DFT results

Calculations on Cu3Au-type PtNi3 (FM spin arrangement) with HSE06 yield a calculated band gap E_g of 0.00 eV. Calculations on CaMnF6 (P312, no. 149) with DD-RSH-CAM yield a calculated band gap E_g of 9.10 eV.